Computed values

Compound; Space group; System; Method; Remark; Result
PtS₂; -; sheet; DFT (PBE); -; theoretical smallest direct gap 1.914 eV
Al6SnAu; P4/nmm; 2 + 2 superlattice; DFT (PBEsol); -; formation energy -0.01 eV/atom
TaVNb₂C₂N₂; No. 6; m/n superlattice, m = 1, n = 1; MACE-MPA-0 (machine-learned potential); -; bulk modulus 318 GPa
In₂Ga₂Sb₃As; No. 6; m/n superlattice, m = 2, n = 2; DFT (LDA); -; formation energy -0.11 eV/atom
PbBrCl; P-421m; 2 + 2 superlattice; PET-OMAD-S (machine-learned potential); -; volume 35.1 Å³/atom
BaSrPt₂AsP; No. 164; m/n superlattice, m = 2, n = 2; DFT (PBEsol); -; density of states within about 0.4 eV of the Fermi level 0.537 states/eV per atom
InGaPAs; No. 25; m/n superlattice, m = 1, n = 1; DFT (PBEsol); -; bulk modulus 68 GPa
PdRuCo₈; No. 10; m/n superlattice, m = 1, n = 1; DFT (r2SCAN); -; net magnetic moment 1.59 μB/atom
TaSeS; No. 160; m/n superlattice, m = 4, n = 4; PBE+D3(BJ); -; "density 8.197 g/cm³; mean distance to the nearest neighbour 2.519 Å; lattice constant a 3.375 Å; lattice constant c 71.94 Å; mean distance from S to its 3 nearest neighbours 2.472 Å; mean distance from Se to its 3 nearest neighbours 2.588 Å"
Cd₂AsBr; -; sheet; hybrid DFT (HSE06); doubtful; electron affinity 4.22 eV
TaWSiGe; Pmm2; 1 + 1 superlattice; MACE-MPA-0 (machine-learned potential); doubtful: it relaxed to a cell whose proportions differ from the given one's by over 8%; "shear modulus (Hill average) 69.36 GPa; Young's modulus (Hill average) 184.2 GPa; Poisson's ratio (Hill average) 0.328; longitudinal speed of sound in a polycrystal 4.736 km/s; transverse speed of sound in a polycrystal 2.399 km/s; elastic Debye temperature 317.5 K"
CdHgZn₂Se₂Te₂; No. 25; m/n superlattice, m = 1, n = 1; DFT (PBEsol); -; volume 28.0 Å³/atom
WMoSe₂S₂; No. 156; m/n superlattice, m = 4, n = 4; PBE+D3(BJ); -; formation energy -0.79 eV/atom
WMoSe2Te2; P3m1; -; GW (G0W0@PBE); doubtful; theoretical band gap 1.10 eV
half-Heusler ZrPdSn; -; -; DFT (LDA); -; theoretical band gap 0.51 eV
HfGeSi₂O₈; No. 44; m/n superlattice, m = 1, n = 1; DFT (PBEsol); -; volume 9.4 Å³/atom
HfZrTi₂Si₂Ge₂; No. 6; m/n superlattice, m = 1, n = 1; DFT (PBEsol); -; theoretical band gap 0.00 eV
VPO₃; -; sheet; PBE+D3(BJ); doubtful: a missing or small moment may come from starting with too little spin, or none; theoretical smallest direct gap 0.199 eV
Bi₂Se₂Te; -; sheet, double layer, interlayer rotation 180°, Se at the Te top site; HSE06@PBE; -; electron affinity 4.57 eV
Li₂MgAg; No. 123; m/n superlattice, m = 1, n = 1; vdW-DF; doubtful: it relaxed to a cell whose proportions differ from the given one's by over 8%; volume 18.1 Å³/atom
Fe2CoPt3NiRh; Pm; 2 + 2 superlattice; DFT (PBE); -; "density 14.08 g/cm³; mean distance to the nearest neighbour 2.621 Å; lattice constant a 7.545 Å; lattice constant b 3.777 Å; lattice constant c 7.595 Å; β of the conventional cell 90.19 °"
InScGaAlO₆; No. 146; m/n superlattice, m = 1, n = 1; DFT (LDA); -; "density 5.661 g/cm³; mean distance to the nearest neighbour 1.936 Å; lattice constant a 5.086 Å; lattice constant c 13.84 Å; mean distance from Ga to its 6 nearest neighbours 1.990 Å; mean distance from Sc to its 6 nearest neighbours 2.107 Å"
ZrSnS2Se2; P3m1; -; DFT (LDA); -; hole mass (harmonic mean over directions) 0.595 m_e
GeC; -; sheet; revTPSS; -; electron affinity 2.62 eV
Cs2CdPbBr3Cl3; R3m; 1 + 1 superlattice; DFT (PBE); -; hole mass (harmonic mean over directions) 0.599 m_e
Ba₂TaSnO₆; No. 123; m/n superlattice, m = 1, n = 1; DFT (PBE); -; theoretical band gap 0.00 eV
Zr₂SnSiO₈; No. 119; -; DFT (r2SCAN); -; formation energy -2.99 eV/atom
MoSTe; -; sheet, double layer, interlayer rotation 180°, S at the Mo top site; optB88-vdW; -; theoretical band gap 0.00 eV
Sb2Se2Te; -; sheet; hybrid DFT (HSE06); -; theoretical smallest direct gap 1.274 eV
InGaS₂; -; sheet; PBE+D3(BJ); -; "lattice constant a 3.729 Å; mean distance to the nearest neighbour 2.446 Å; height between the outermost atoms 4.942 Å"
GeSiO₄; No. 31; -; DFT (PBEsol); -; hole mass (harmonic mean over directions) 1.275 m_e
Hg₂Zn₂Se₂TeS; No. 156; m/n superlattice, m = 2, n = 2; DFT (PBEsol); -; theoretical band gap 0.00 eV